{"formula": "ZnTe", "case": "V_Zn-Al_Zn pair, charge -1, Cs symmetry, local vibrational mode: the highest of 3, mainly a stretch of Te-Al", "xc": "PBEsol at r2SCAN's lattice", "harmonic wavenumber (64-site cell, one k-point) [cm-1]": 315}
{"formula": "dissociation of adsorbed Si2H6 into adsorbed SiH3SiH2 and H on the F-covered, Si-terminated Mo3Si(110) surface (17.7 F nm⁻²)", "case": "periodic surface cell of 1.35 square nanometres", "xc": "harmonic transition-state theory on rev-vdW-DF2", "remark": "this method missed its lab check on clean surfaces' barriers; the surface itself rearranges; the layer rearranges into a higher form than its reference, and a lower one may exist", "log10 of the reaction probability per collision from the gas (300 °C, if the layer doesn't block it)": -24.8}
{"formula": "bare Ta(110)", "case": "ordered monolayer of the phosphonic acid C2H7O3P (R-PO(OH)2 → RPO3H* + ½ H2, R = ethyl)", "xc": "r2SCAN+rVV10 on rev-vdW-DF2 geometries", "remark": "this kind of calculation missed its lab check", "packing density with the lowest energy per molecule (out of 3.72, 4.35 and 5.21) [molecules/nm²]": 3.72}
{"formula": "gallium zinc oxide (amorphous, 5 Ga per 1 Zn)", "case": "O atom (bonded to 2 Ga and 1 Zn; 3.79 Å from the defect) at interstitial H (charge -1; as a hydroxyl; nearest metals Ga at 2.4 Å, Ga at 2.5 Å, Zn at 2.8 Å, Ga at 2.9 Å and Ga at 3.0 Å)", "xc": "r2SCAN", "remark": "such values missed their lab check; a learned potential made the glass; metals trap two of the electrons; includes a lasting rearrangement of the glass", "quadrupole coupling C_Q of ¹⁷O [MHz]": 5.86, "field-gradient asymmetry η": 0.60}
{"formula": "a-HfO2 with OH coverage of 6.7 nm⁻²", "case": "surface O atom (bonded to 2 H and Hf; donating an H bond to Cl, donating an H bond to O; 1.2 Å below the adsorbate-free surface's top heavy atom) beside reacted SiMe2Cl2 (split into C2H6ClSi (on O) and Cl (on Hf)), at a coverage of 0.84/nm²", "xc": "r2SCAN+rVV10", "remark": "one small patch, and a learned potential made the glass; other products may be lower", "shortest bond length O-H [Å]": 0.97, "longest bond length O-H [Å]": 1.04, "bond length O-Hf [Å]": 2.18, "hydrogen-bond length from H to its acceptor (donated to Cl) [Å]": 2.49, "hydrogen-bond length from H to its acceptor (donated to O) [Å]": 1.46}
{"formula": "Al3InP4", "sg": "P-43m", "case": "Cr_i, atomically ordered alloy, growth limit most favourable to defect formation, chromium chemical potential of -0.4 eV measured from the element", "xc": "r2SCAN with HSE06 band edges", "remark": "a lower state may be missing; an unsure finite-size correction; not checked against measurements", "formation energy with Fermi level at valence band top (charge +4) [eV]": 1.04, "formation energy with Fermi level at valence band top (charge +3) [eV]": 0.30}
{"formula": "amorphous Ga-Zn oxide (Ga:Zn = 1:5)", "case": "Zn atom (bonded to 4 O; 3.56 Å from the defect) at an O vacancy with one H 2.4 Å away (charge -1; as H on metal; the missing O was bonded to 4 Zn; the metals nearest to the vacant site are Zn at 1.6 Å, Zn at 1.6 Å, Zn at 1.8 Å, Zn at 2.3 Å and Zn at 3.2 Å)", "xc": "LAK on r2SCAN geometries", "remark": "such values missed their lab check; a learned potential made the glass; the structure isn't a minimum in HSE06; it may ionize in a larger cell; metals trap two of the electrons, and in HSE06 such forms are almost never as stable as charge +1", "quadrupole coupling C_Q of ⁶⁷Zn [MHz]": 28.2}
{"formula": "W", "sg": "Pm-3n", "case": "A15 phase, under uniaxial tensile stress along [100]", "xc": "r2SCAN", "distance between the W-W neighbours that the load stretches most (at 12.5% tensile strain) [Å]": 2.841}
{"formula": "RP-type layered perovskite Ba4Ti3O10", "case": "(001) growth plane, -2% equibiaxial in-plane strain, Fmm2", "xc": "r2SCAN+rVV10", "remark": "not checked against measurements", "strain energy relative to the stress-free cell [meV per formula unit]": 123.2, "mean in-plane stress (positive if tensile) [GPa]": -4.7}
{"formula": "Ti5Si3", "sg": "P63/mcm", "case": "S trapped at a vacancy of Si, S next to 9 Ti and 2 Si", "xc": "r2SCAN", "shortest S-Ti distance [Å]": 2.50, "shortest S-Si distance [Å]": 3.16, "distance of S from the nearest ideal Si site (a vacated one) [Å]": 0.08}
{"formula": "antiparallel bilayer MgI2 sliding from AbC AcB to AbC BaC stacking", "case": "registry given bottom first, anions in caps", "xc": "LDA", "remark": "not checked against measurements", "2D elastic constant C11 of one layer [N/m]": 33.8, "2D elastic constant C12 of one layer [N/m]": 8.8}
{"formula": "ZnMgO2", "sg": "Pmc2_1", "case": "La_Zn, alloy with ordered site occupancies", "xc": "r2SCAN with HSE06 band edges + a hydrogenic model with r2SCAN's band mass", "remark": "less sure for a partly filled d or f shell; the host's gap may be too narrow; this method missed its lab check", "transition level above valence band (+1/0) [eV]": 3.78, "transition level below conduction band (+1/0) [eV]": 0.08}
{"formula": "α-Al2O3", "sg": "R-3c", "case": "N_O-Mg_Al pair, charge +1, spin 1/2, about C1 symmetry, nucleus: Al with 5 O at 1.86 to 1.96 Å and 1 N at 2.06 Å, 2.06 Å from the atom with the most spin", "xc": "HSE06", "remark": "the isotropic part lacks core polarization", "principal ²⁷Al hyperfine value (smallest in size) [MHz]": -14.4, "principal ²⁷Al hyperfine value (middle in size) [MHz]": -18.1, "principal ²⁷Al hyperfine value (largest in size) [MHz]": -18.5}
{"formula": "HI* dissociation step to H* + I* on RhAl(110), Al/Rh termination, 4.9 I per nm² precoverage", "case": "periodic surface cell of 1.01 square nanometres", "xc": "harmonic transition-state theory on r2SCAN+rVV10//rev-vdW-DF2", "remark": "the same calculation in rev-vdW-DF2 missed its lab check on clean surfaces' barriers; a lower path, on which other bonds change too, may exist", "log10 of the backward rate constant in s⁻¹ (300 °C, per site at unit coverages)": -0.3, "log10 of the reaction probability per collision from the gas (300 °C, if the layer doesn't block it)": -2.4}
{"formula": "NiCl on Al/Ni-terminated NiAl(110) with 7.5 preadsorbed CH3 per nm²", "case": "periodic surface cell of 0.94 square nanometres", "xc": "optB88-vdW//rev-vdW-DF2", "remark": "the same calculation in rev-vdW-DF2 missed its lab check on clean surfaces; the layer rearranges into a lower form than its reference; an adsorbed state may be short-lived", "formation energy (against Ni(s), HCl(g) and H2(g)) [eV]": -0.57, "change in adsorption energy from the clean surface (positive if weaker) [eV]": 0.02}
{"formula": "GaP", "case": "V_P-N_P pair, charge -1, C1 symmetry, local vibrational mode: the 2nd highest of 3", "xc": "RPBE at r2SCAN's lattice", "harmonic wavenumber (64-site cell, one k-point) [cm-1]": 482}
{"formula": "InGaZnO4 (amorphous, low density, 4.75 g/cm³)", "case": "O vacancy holding one H (charge 0; as H on metal; the missing O was bonded to 1 In, 1 Ga and 1 Zn; nearest metals In at 2.1 Å, Zn at 2.1 Å, Ga at 3.0 Å, Ga at 3.5 Å and Zn at 3.7 Å)", "xc": "HSE06", "remark": "not checked against measurements; a learned potential made the glass", "energy relative to the mean of the two neighbouring charge states (positive if this form is never stable) [eV]": 0.24}
{"formula": "N out-diffusion at the ferromagnetic Ni(111) surface", "case": "4.2 nitrogen adatoms per square nanometer (2 per cell), all left on the surface but the most weakly bound, which reaches its best buried site no deeper than 2.15 Å from its best site 2.15 to 4.3 Å down", "xc": "rev-vdW-DF2", "remark": "not checked against measurements", "overall barrier (without zero-point energy) [eV]": 1.70, "zero-point correction to the barrier [eV]": -0.01, "rate prefactor (300 °C) [s⁻¹]": 7.2e+12}
{"formula": "zinc-blende SiGe", "sg": "F-43m", "case": "Co_Si, an ordered alloy, charge 0, spin 1/2, about C3v symmetry, nucleus: Si with 4 Ge at 2.39 to 2.41 Å, 3.97 Å from the atom with the most spin, mean of 3 alike", "xc": "HSE06", "remark": "may be spin-contaminated; the isotropic part lacks core polarization", "isotropic ²⁹Si hyperfine coupling a [MHz]": -19.9, "axial ²⁹Si hyperfine coupling b (A∥ = a + 2b) [MHz]": -2.53}
{"formula": "TiN(111) where the next N layer is entirely NH", "case": "reaction N-TiCl3* + N2H4 → N-TiCl2(NHNH2)* + HCl (co-reactant's ligand exchange; following N-H* + TiCl4 → N-TiCl3* + HCl; the grafted Ti is bonded to one N and two NH of the surface), 0.93 nm² simulation cell", "xc": "r2SCAN+rVV10", "length of the new Ti-N bond in the product [Å]": 1.92, "length of the new H-N bond in the product [Å]": 1.02}
{"formula": "Ga-vacancy defect near the interface of a pseudomorphically strained Al0.5Ga0.5N epilayer on GaN(0001)", "case": "d = 6.2 Å from interface 1 into GaN, (0001) Ga-face of GaN abutting Al0.5Ga0.5N, NN: 4 N", "xc": "r2SCAN", "remark": "one site in one model; one charge is only metastable; the defect moves or rebonds away from this site; a broken-symmetry spin state; the same calculation in HSE06 missed its lab check", "transition level above valence band of GaN (+2/+1) [eV]": -0.02}
{"formula": "Bi at the coincidence interface of Cu(111) with cubic (3C) SiC(111) terminated by Si", "case": "one solute per 0.72 nm² of interface, lattice-matched at 13:9 surface cells with a 13.9° twist, mismatch strain of -1.4% and -1.4% taken up by SiC", "xc": "RPBE", "remark": "not checked against measurements; an idealized interface, with no sites tried inside the SiC", "segregation energy from a substitutional site in bulk Cu (negative if bound) (most stable site) [eV]": -0.61}
{"formula": "single quintuple layer of Ga2SeTe2 in the α-In2Se3 type with Te-Ga-Se-Ga-Te atomic sheets from the bottom", "case": "in a form with sixfold metals and the middle anion centred (AbCaB), on its own relaxed lattice", "xc": "PBEsol", "remark": "not checked against measurements; the gap closes away from the polar form, so it's sensitive to the k-mesh", "energy relative to the polar form [meV per 5-atom cell]": 344.47}
{"formula": "α-cristobalite SiO2(101) slab terminated by 4.9 single Si–OH groups per nm² of surface", "case": "etch step (*O)3SiCl + HCl(g) + H2O(g) → (*O)2SiCl2 + *OH + H2O(g) (HCl breaking the Si-O back bond, with H2O as the proton's relay), lateral cell size: 1.63 nm²", "xc": "rev-vdW-DF2//r2SCAN+rVV10", "remark": "not checked against measurements; a better way to the gas may need less", "desorption energy of the gaseous product [eV]": 0.35}